With r2SCAN + spin-orbit coupling, we obtain for holes in LaAsO3 [P21/m] a peak relaxation-time-normalized power factor at 300 K of 11 ×10¹⁰ W/(m K² s), a peak relaxation-time-normalized power factor at 600 K of 30 ×10¹⁰ W/(m K² s) and a peak relaxation-time-normalized power factor at 900 K of 45 ×10¹⁰ W/(m K² s). With r2SCAN+rVV10, we obtain for TlTeF5 [Pnma] a highest lattice vibrational frequency of 598 cm^-1, a highest Γ-point LO phonon wavenumber of 598 cm^-1, an average phonon frequency ⟨ω⟩ of 227 cm^-1, a Debye temperature from the first moment of the phonon density of states of 435 K, a widest gap in the phonon density of states of 60 cm^-1 and a zero-point energy correction of 42.1 meV atom⁻¹. With r2SCAN + spin-orbit coupling, we obtain for n-type conduction in BaMg(SO4)2 [R-3] a thermoelectric power at 600 K and a carrier density of 1e+18 cm⁻³ of -498 uV/K, a thermoelectric power at 600 K and a carrier density of 1e+19 cm⁻³ of -303 uV/K, a thermoelectric power at 600 K and a carrier density of 1e+20 cm⁻³ of -134 uV/K and a thermoelectric power at 600 K and a carrier density of 1e+21 cm⁻³ of -81 uV/K. Calculations on U2ZrS5 (uranium zirconium sulfide) [Pnma] (temp. 300 K) with r2SCAN yield a lattice thermal conductivity along the a axis within a single 100 nm grain of 1.1 W/m-K, a b-axis κph within one 100 nm crystallite of 2.1 W/m-K and a phonon thermal conductivity in the c direction inside one 100 nm grain of 1.4 W/m-K. Calculations on HfHCl3 [Ima2] with r2SCAN+rVV10 yield a cohesive energy including spin-orbit coupling of 4.08 eV/atom. With r2SCAN+U and HSE06, we obtain for BaVOF4 [Fdd2] a C44 of 23.0 GPa, a C55 of 21.6 GPa and a C66 of 18.8 GPa. With HSE06 + spin-orbit coupling, we obtain for n-type conduction in β-BaHf(PO4)2 a peak relaxation-time-normalized power factor at 300 K of 3.7 ×10¹⁰ W/(m K² s), a peak relaxation-time-normalized power factor at 600 K of 10 ×10¹⁰ W/(m K² s) and a peak relaxation-time-normalized power factor at 900 K of 16 ×10¹⁰ W/(m K² s). With r2SCAN+rVV10, we obtain for InGaSnF6 (indium gallium tin fluoride) [P3m1] (remark: has imaginary modes) a most negative phonon frequency of -24 cm^-1, a highest lattice vibrational frequency of 561 cm^-1 and a highest Γ-point LO phonon wavenumber of 561 cm^-1.